Simulation summary

| compound | system | functional | ionization potential [eV] |
|---|---|---|---|
| cadmium dichloride | 2D form, parallel-stacked bilayer with Cl directly above non-interfacial Cl | DFT-HSE06 | 8.94 |